2H-MoTe2 (P63/mmc) with Nb on 3.12% of the Mo sites (4.1×10²⁰ cm⁻³), bulk layered crystal, periodic array of neutral dopants, at the undoped r2SCAN+rVV10 lattice, no spin-orbit coupling
functional: r²SCAN on r²SCAN+rVV10 geometries
remark: the same calculation in HSE06 missed its lab check; the sampled k-points may miss some valleys
optical effective mass of the holes: 1.36 m_e
unscreened plasma energy: 0.641 eV

V-doped 2H-WSe2 (P63/mmc) with 3.12% of W sites substituted (5.0×10²⁰ cm⁻³), layered bulk crystal, periodic neutral dopants, pristine r2SCAN+rVV10 cell, no SOC
functional: r²SCAN on r²SCAN+rVV10 geometries
remark: the same calculation in HSE06 missed its lab check; the sampled k-points may miss some valleys
optical effective mass of the holes: 0.940 m_e
unscreened plasma energy: 0.860 eV

F-43m SiGe containing 8.7×10²⁰ cm⁻³ of B_Si defects (3.7% of Si sites), chemically ordered alloy, periodic neutral impurities, r2SCAN lattice of the undoped host, spin-orbit coupling neglected
functional: TASK on r²SCAN geometries
remark: the same calculation in HSE06 missed its lab check
optical effective mass of the holes: 0.301 m_e
unscreened plasma energy: 1.99 eV

P-doped 2H-MoSe2 (P63/mmc) with 2.08% of Se sites substituted (6.7×10²⁰ cm⁻³), layered bulk crystal, periodic neutral dopants, pristine r2SCAN+rVV10 cell, no SOC
functional: TASK on r²SCAN+rVV10 geometries
remark: the same calculation in HSE06 missed its lab check; the mass is rough, as the band is strongly mixed; the sampled k-points may miss some valleys
optical effective mass of the holes: 0.993 m_e
unscreened plasma energy: 0.967 eV

SiGe (F-43m) at 6.25% Al occupancy of the Ge site (1.5×10²¹ Al atoms per cm³), chemically ordered alloy, periodic neutral impurities, r2SCAN lattice of the undoped host, spin-orbit coupling neglected
functional: LAK on r²SCAN geometries
remark: the same calculation in HSE06 missed its lab check
optical effective mass of the holes: 0.371 m_e
unscreened plasma energy: 2.33 eV

Ga-substituted 3C-SiC (F-43m) at a doping level of 1.8×10²¹ atoms/cm³ (3.7% of Si lattice positions), regularly spaced neutral dopants, constrained to the pristine r2SCAN cell, no SO coupling
functional: r2SCAN
remark: the same calculation in HSE06 missed its lab check
optical effective mass of the holes: 0.775 m_e
unscreened plasma energy: 1.78 eV

Nb-doped 2H-WS2 (P63/mmc) with 4.17% of W sites substituted (7.7×10²⁰ cm⁻³), layered bulk crystal, periodic neutral dopants, pristine r2SCAN+rVV10 cell, no SOC
functional: HSE06 on r²SCAN+rVV10 geometries
remark: this method missed its lab check
optical effective mass of the holes: 0.728 m_e
unscreened plasma energy: 1.20 eV

As-doped 2H-MoS2 (P63/mmc) with 2.08% of S sites substituted (7.7×10²⁰ cm⁻³), layered bulk crystal, periodic neutral dopants, pristine r2SCAN+rVV10 cell, no SOC
functional: LAK on r²SCAN+rVV10 geometries
remark: the same calculation in HSE06 missed its lab check
optical effective mass of the holes: 0.884 m_e
unscreened plasma energy: 1.09 eV

As-doped 2H-WS2 (P63/mmc) with 1% of S sites substituted (3.7×10²⁰ cm⁻³), layered bulk crystal, periodic neutral dopants, pristine r2SCAN+rVV10 cell, no SOC
functional: r²SCAN on r²SCAN+rVV10 geometries
remark: the same calculation in HSE06 missed its lab check
optical effective mass of the holes: 0.732 m_e
unscreened plasma energy: 0.832 eV

heavily thallium-doped silicon (Fd-3m, 3.12% of sites substituted, 1.5×10²¹ cm⁻³), regularly spaced neutral dopants, constrained to the pristine r2SCAN cell, no SO coupling
functional: r2SCAN
remark: the same calculation in HSE06 missed its lab check; the mass is rough, as the band is strongly mixed
optical effective mass of the holes: 0.395 m_e
unscreened plasma energy: 2.33 eV

Ga-substituted Si3Ge (P-4m2, 12.5% of the Ge sublattice, dopant concentration 1.5×10²¹ cm⁻³), chemically ordered alloy, periodic neutral impurities, r2SCAN lattice of the undoped host, spin-orbit coupling neglected
functional: TASK on r²SCAN geometries
remark: the same calculation in HSE06 missed its lab check
optical effective mass of the holes: 0.343 m_e
unscreened plasma energy: 2.46 eV

SiGe (F-43m) with Al on 3.7% of the Ge sites (8.7×10²⁰ cm⁻³), ordered alloy, periodic array of neutral dopants, at the undoped r2SCAN lattice, no spin-orbit coupling
functional: r2SCAN
remark: the same calculation in HSE06 missed its lab check
optical effective mass of the holes: 0.332 m_e
unscreened plasma energy: 1.90 eV